With PET-MAD-S 1.6 (machine-learned potential), we obtain for ZnYInGeN4 (space group No. 5) an alloy formation enthalpy from the I-42m parent compounds ZnY2GeN4 and ZnIn2GeN4 of 3.347 meV/atom.